Computed values

## clean Si(001)-2×1, reaction SiH3CH3(g) → SiH2CH3* + H* (dissociative adsorption) at facing atoms of two dimer rows (bare Si and bare Si), 2.36 nm² cell
transition-state theory on RPBE//r2SCAN+rVV10 results
remark: r2SCAN+rVV10 missed its lab check on barriers; a lower path may exist; a state with two lone dangling bonds may have a lower, spin-polarized form
lg(r/s⁻¹) per free surface site, gas → TS, 1 Torr, 400 °C: -0.8
lg(r/s⁻¹) per free surface site, gas → TS, 1 Torr, 600 °C: -0.2
lg(r/s⁻¹) per free surface site, gas → TS, 1 Torr, 800 °C: 0.2
lg(r/s⁻¹) per free surface site, gas → TS, 1 Torr, 1000 °C: 0.5

## α-cristobalite SiO2(101) with 4.9 single silanols per nm², reaction O-Zr(C5H5)(NMe2)2* + NH3 → O-Zr(C5H5)(NH2)(NMe2)* + HNMe2 (co-reactant's ligand exchange; following O-H* + ZrCp(NMe2)3 → O-Zr(C5H5)(NMe2)2* + HNMe2; the grafted Zr is bonded to one O of the surface), 1.63 nm² cell
transition-state theory on ωB97M-V//r2SCAN+rVV10 results
remark: r2SCAN+rVV10 missed its lab check on barriers; a barrierless path may exist; a higher saddle may lie on the way; a lower path may exist; other bonds change too; the products lie above the transition state
lg(r/s⁻¹) per free surface site, gas → TS, 1 Torr, 100 °C: 1.6
lg(r/s⁻¹) per free surface site, gas → TS, 1 Torr, 200 °C: 1.4
lg(r/s⁻¹) per free surface site, gas → TS, 1 Torr, 300 °C: 1.4
lg(r/s⁻¹) per free surface site, gas → TS, 1 Torr, 400 °C: 1.3